DFT results

DFT-PBEsol predicts that Ge-doped t-Hf₀.₅Zr₀.₅O₂ (P42/nmc, 6.25% Ge on cation sites) (polar-phase (111) in-plane lattice, ε∥ = -1%, this phase in its lowest-energy epitaxial orientation, single quasirandom Hf₁₅Zr₁₅Ge₂O₆₄ supercell) (remark: not checked against measurements; the tetragonal cell is distorted, and is tetragonal only on average) has a pseudocubic lattice parameter, shortest axis of 5.060 angstrom, an intermediate pseudocubic lattice parameter of 5.085 angstrom and a maximum pseudocubic lattice parameter of 5.211 angstrom.

DFT (LDA) gives tetragonal (P42/nmc) Hf0.5Zr0.5O2 with Y on 6.25% of the cation sites and compensating vacancies on 1.56% of the O sites (clamped to the polar phase's (111) plane at -2% biaxial strain, in its own lowest orientation, one quasi-random Hf15Zr15Y2O63 cell) (remark: not checked against measurements; the tetragonal cell is distorted, and is tetragonal only on average) a pseudocubic lattice parameter, shortest axis of 5.017 angstrom, an intermediate pseudocubic lattice parameter of 5.026 angstrom and a maximum pseudocubic lattice parameter of 5.108 angstrom.

DFT (LDA) predicts that the P21/c monoclinic phase of ZrO₂ with Y dopants on 3.12% of cation sites and V co-dopants on 3.12% (zero external stress, random alloy modelled by one Zr₃₀YVO₆₄ SQS) (remark: not checked against measurements) has a pseudocubic lattice parameter, shortest axis of 5.080 angstrom, an intermediate pseudocubic lattice parameter of 5.179 angstrom and a maximum pseudocubic lattice parameter of 5.234 angstrom.

r2SCAN+rVV10 gives HfO₂ with the monoclinic P21/c structure, Ca acceptors on 3.12% of the cation sublattice, O-site vacancies (1.56%) providing charge compensation (polar-phase (111) in-plane lattice, ε∥ = +2%, this phase in its lowest-energy epitaxial orientation, single quasirandom Hf₃₁CaO₆₃ supercell) (remark: not checked against measurements) a pseudocubic lattice parameter, shortest axis of 4.943 angstrom, an intermediate pseudocubic lattice parameter of 5.107 angstrom and a maximum pseudocubic lattice parameter of 5.305 angstrom.